DFT results

## PbSiC2 (P3m1), (11-20) surface, 6.8 Å film
hybrid DFT (HSE06) results
remark: doubtful: the step to a band edge, which was taken from another method's bands, may not hold here
ionization energy: 5.09 eV